First-principles data

Calculations on AlB2N3 [Cmc21] (+3% biaxial strain in the (001) plane) with GGA-PBEsol (remark: without LO-TO splitting) yield a highest-frequency Γ mode without LO–TO splitting of 1044 cm⁻¹. With r²SCAN, we obtain for Mg2Ga2O5 [R3m] a theoretical density of 4.550 g cm⁻³, a mean distance to the closest neighbouring atom of 1.945 Å, a lattice parameter along the a axis of 3.207 Å, a cell parameter along the c axis of 32.95 Å and an average Mg-site bond length (4 nearest neighbors) of 1.952 Å. With HSE, we obtain for PbGeSi [C2/m] (in the SnGeSi lattice) a calculated band gap E_g of 0.00 eV. With GGA-PBEsol, we obtain for zinc telluride [P6₄22] a total energy per atom referenced to the zinc-blende (B3) structure of 125.9 meV per atom. With PET-OMat-S (machine-learned potential), we obtain for MoNbV₄ [F-43m] a bulk modulus B of 194 GPa. Calculations on Ti4MoPd [P4/mmm] with vdW-DF3-opt1 yield a density of states within about 0.2 eV of the Fermi energy of 1.286 states/eV per atom. With MGGAC, we obtain for Lu3HfPd4 [Cm] (+0.8% uniaxial strain along [001]) a density of states within about 0.2 eV of the Fermi energy of 0.556 states/eV per atom. Calculations on 2H-germanium (-1% uniaxial strain parallel to [1-100]) with GGA-PBEsol yield a strain-induced change in total energy of 0.916 meV per atom and a uniaxial tensile stress (negative in compression) of -1.293 GPa. Calculations on Sc₃Ru₂Au [P4/mmm] with GGA-PBEsol (remark: doubtful) yield a Drude plasma energy ħω_p averaged over directions of 4.455 eV and an ab-plane unscreened plasma frequency of 4.319 eV. With G0W0+BSE, we obtain for SnSiO₄ [P-42₁m] a n at 589 nm including e–h interaction of 1.860. With GGA-PBEsol, we obtain for CaCuIn₂ [Cmcm] (at 2 GPa) a calculated band gap E_g of 0.00 eV. With MACE-MPA-0 (machine-learned potential), we obtain for Ba₂SiGeO₆ [P2₁] a bulk modulus B of 51 GPa. Calculations on Ca₂RhCuGa [Imm2] with HISS yield a Debye temperature from elastic wave velocities of 283.1 K. With DFT-LDA, we obtain for Pt₂Pd₃ [I4/mmm] (under biaxial strain of +1.5% in the (110) plane) a density of states within about 0.2 eV of the Fermi energy of 1.972 states/eV per atom. With HSE06+D3(BJ), we obtain for Si2STe3 [Cm] a mean atomic volume of 29.8 Å^3/atom. Calculations on SrYAgSe₃ [Cmcm] with HSE yield a calculated direct band gap of 2.425 eV.